Simulation summary

CdZnRbBO₃Cl₂ (R3), at p = 0.5 GPa | DFT-HSE06 | calculated band gap 4.76 eV
BaAg2AlS4 (I-42m) | DFT-PBEsol (remark: without LO-TO splitting) | highest zone-center phonon 427 cm⁻¹
Fe₂Sb₃ (R3̄c) | DFT-HSE06 | magnetic moment 1.05 μB per atom
Nb₃TiSi₂Sn₂ (P6̄m2) | DFT-HSE06 | volume 18.7 Å³ per atom
PbCsBr₃ (Cmcm) | PET-OMat-S (machine-learned potential) | formation energy -1.45 eV per atom
Sr2BiTaO6 (Amm2) | rSCAN (remark: doubtful: it includes the strain energy of another functional's geometry) | formation energy -2.65 eV per atom
PtHf₃S₄Te₄ (P2/m), +2% equibiaxial strain in (100) | r2SCAN+D3(BJ) | volume 27.2 Å³ per atom
C34H28N4 (C2/m), at 3 GPa | r2SCAN+D3(BJ)-ATM | calculated smallest direct gap 1.041 eV
Mg₄SiGe₃P₂As₆ (P1), ε_[001] = +0.75%, uniaxial | DFT-r2SCAN | hole mass (harmonic mean over directions) 0.248 m_e | energy relative to the unstrained cell 0.299 meV/atom | uniaxial stress, positive in tension 0.561 GPa
Al₅Cu₃Ru (I4̄m2) | DFT-r2SCAN | density of states within about 0.2 eV of the Fermi level 0.442 states/eV per atom
La3TiO4Cl5 (Pnma), -2% biaxial strain in the (100) plane | DFT-r2SCAN | volume 19.1 Å³ per atom
FeTa₄P (P4/mcc), +2.4% equibiaxial strain in (001) | DFT-r2SCAN | strain normal to the (001) plane -1.967 %
HfIr3 (Pm-3m) | rSCAN | density of states within about 0.2 eV of the Fermi level 0.662 states/eV per atom | mean Fermi velocity 5.068 10⁵ m/s
rock-salt RbH (Fm-3m) | PBEsol+D3(BJ) | shear modulus (Hill average) 10.13 GPa | Young's modulus (Hill average) 24.58 GPa | elastic constant C11 35.84 GPa | elastic constant C12 3.53 GPa | elastic constant C44 7.34 GPa
CuPd₂Pt₃ (P3̄m1) | PET-OMat-S (machine-learned potential) | volume 14.9 Å³ per atom
CdAu₂GeS₄ (I4̄2m) | DFT-HSE06 | electron effective mass 0.09 electron masses
CuLi₇ (Cmmm), in the unit cell of Ag₇Cu | DFT-r2SCAN | bulk modulus 22 GPa
PdCoO₃ (R3), R3 ordering, 62% unlike pairs | DFT-PBEsol | calculated band gap 0.00 eV
Hg₆S₄SeTe (P3m1), ε_[112̄0] = -3%, uniaxial | DFT (LDA) | volume 26.5 Å³ per atom
Ga₂Zn₃CdAg₂S₈ (P1), ε_[010] = +1.5%, uniaxial | DFT-PBEsol | volume 20.8 Å³ per atom
W₃TaSSe₇ (P3m1), ε_[112̄0] = -0.5%, uniaxial | r2SCAN+D3(BJ) | volume 20.5 Å³ per atom
Li₂GeF₆ (R3) | DFT (LDA) | calculated smallest direct gap 6.153 eV
Al₂Mo₅ (R3̄m) | DFT-r2SCAN | calculated band gap 0.00 eV
Zn₃AgPt₄ (I4/mmm) | DFT-PBEsol | density of states within about 0.2 eV of the Fermi level 0.269 states/eV per atom
Mg₄Hg₂SeTe₅ (P3m1) | DFT-PBEsol | elastic constant C33 62.49 GPa | elastic constant C44 11.09 GPa | Poisson's ratio (Hill average) 0.353 | longitudinal speed of sound in a polycrystal 3.306 km/s | transverse speed of sound in a polycrystal 1.575 km/s | elastic Debye temperature 165.2 K
Ir2Co3PtAl2 (Pmmm) | DFT-PBEsol | lowest optical phonon at the zone centre (negative if imaginary) 88.08 cm⁻¹
Al₄CuCo₅ (P4/mmm), at p = 10 GPa | r2SCAN+rVV10 | density of states within about 0.2 eV of the Fermi level 0.517 states/eV per atom | spin polarisation near the Fermi level -53.28 % | largest spin moment on one atom 0.876 μB
Cr₂Zr₂CN₃ (Imm2), spin-restricted | DFT-PBEsol | lattice constant a 3.003 Å | lattice constant b 11.29 Å | lattice constant c 4.873 Å | density 6.845 g/cm³ | mean distance to the nearest neighbour 2.012 Å
CuSiBiS (R3m) | DFT-HSE06 | volume 23.5 Å³ per atom
Mn3Cr5Fe3Si5 (R3m), -3% biaxial strain in the (0001) plane | PET-OMat-S (machine-learned potential) | volume 11.0 Å³ per atom
C4H9NO3 (P212121) | TASK | calculated smallest direct gap 6.223 eV
NbVN2 (Pmm2), +1.5% uniaxial strain along [010] | DFT-PBEsol | density of states within about 0.2 eV of the Fermi level 0.140 states/eV per atom | energy relative to the unstrained cell 3.463 meV/atom | uniaxial stress, positive in tension 7.821 GPa